Computed values

Task: estimate the r2SCAN meta-GGA result for Mn diffusion by exchange with a vacancy in cubic TaC (space group #225) (occupying the C lattice site, associated with a missing C atom).
Answer: net atomic charge of Mn from Bader analysis, lowest-energy state -1.21 e, magnetic moment of Mn in the lowest-energy state 0.0 Bohr magnetons, defect-induced volume change upon relaxation, lowest-energy state 7.3 Å³ and minimum Mn-Ta distance in the ground state 2.29 Å

Task: estimate the r²SCAN+rVV10 result for one Mn atom on a free-standing 1H-WS2 monolayer with a top-bottom S vacancy pair at the closest possible separation (where the atom settles on the sheet).
Answer: QB(Mn) 0.62 e, Hirshfeld moment on Mn 3.83 Bohr magnetons, net spin moment 3 Bohr magnetons and shortest Mn–W interatomic distance 2.60 Å

Q: What does r2SCAN meta-GGA give for Mn on Al's site in RuAl (space group Pm-3m)?
A: The net Bader charge of manganese is 0.73 e, the μ(Mn) is 2.98 Bohr magnetons, the V_rel is -0.3 Å³, the d_min(Mn-Ru) is 2.57 Å and the d_min(Mn-Al) is 2.98 Å.

Q: What does r2SCAN meta-GGA give for Mn migration by the interstitial mechanism in CoSi2 (space group Fm-3m)?
A: The QTAIM (Bader) net atomic charge of Mn at the saddle point is 0.28 e, the Mn magnetic moment at the saddle point is 2.80 Bohr magnetons, the saddle-point relaxation volume is 12.8 Å³, the minimum Mn-Si distance at the transition state is 2.26 Å and the minimum Mn-Co distance at the transition state is 2.84 Å.